Computed values

Task: estimate the HSE06 result for a vacant Si site near the SiO2/Si(001) interface (structural model 3) (8.8 Å into the Si from interface 2, Si coordination 4) (remark: one site in one model; shallow levels aren't counted; a nearby site is lower; a lower state of another sort isn't counted; the defect moves or rebonds away from this site; the carrier is trapped on other atoms nearby).
Answer: stable charge state q for EF = EV (Si) 1 e and charge state of lowest formation energy at the Si conduction band minimum -2 e